* transition state of hydrogen in-diffusion at the silicon-terminated ZrSi2(021) surface, axes c < a < b, the most weakly bound atom of an adsorbed layer of 9.8 H atoms/nm² (6 per cell), with the others left on the surface, between its most stable site on the surface and that up to 2.58 Å deep: rev-vdW-DF2 maximal host-lattice displacement u_max produced jointly by all H atoms in the cell 0.22 angstrom, energy cost of the host-lattice distortion caused by all H atoms in the cell together 0.54 eV